{"formula": "BeMg2CdTe4", "sg": "P-42m", "xc": "DFT (PBEsol)", "relative permittivity εr (electronic contribution, averaged over directions)": 6.892, "long-wavelength index of refraction (isotropic average)": 2.625, "birefringence (ne − no)": -0.045}